ordered In0.2Ga0.6Al0.2P0.2As0.8 [Cm, no. 8] / vdW-DF (remark: doubtful: it includes the strain energy of another functional's geometry) / enthalpy of formation -0.35 eV per atom
orthorhombic GeSe / LDA (remark: doubtful: it includes the strain energy of another functional's geometry) / enthalpy of formation -0.21 eV per atom; vs experiment: formation enthalpy = -50.3 kJ/mol, or -0.26066 eV/atom (298.15 K)